Computed values

According to r2SCAN+rVV10, V_O at the 180° (100) DW in polar o-phase HfO₂ (Pca2_1) (with the tetragonal pattern reversed and the polar layers in register, charge +1, defect at (0.25, 0.75, 0.25) of the non-polar parent's cell, 3-fold O site, one defect per 51 Å² of wall, wall moving with oxygen crossing the cation plane) (remark: not checked against measurements; the wall slides freely from some places; uncorrected for its images' field, which can attract the wall) has a ΔE_barrier for the DW to pass the defect, overall, easier direction of 0.685 eV and a highest overall energy barrier for domain-wall motion past the defect in the harder direction of 0.700 eV. At the HSE06 on r2SCAN+rVV10 geometries level, Al in place of Hf at the head-to-tail 90° domain wall on (011) in polar orthorhombic (Pca21) HfO2 (a twin that exchanges b and c, by the operation (a,c,b), charge -1, defect at (0.5, 0.5, 0) of the non-polar parent's cell, one defect per 74 Å² of wall, wall moving with oxygen staying in its cation tetrahedron) (remark: not checked against measurements; the periodic cell distorts the wall's potential step; the wall slides freely from some places; only estimated from the clean wall's barrier; uncorrected for its images' field, which can attract the wall) shows a ΔE_barrier for the DW to pass the defect, overall, easier direction of 0.291 eV and a highest overall energy barrier for domain-wall motion past the defect in the harder direction of 0.333 eV.